Computed values

hexagonal Bi2Ge2Te5 in P-3m1 by r2SCAN+rVV10 -> first-neighbor distance r(Ge–Te) 2.82 angstrom, first-neighbor distance r(Bi–Te) 3.05 angstrom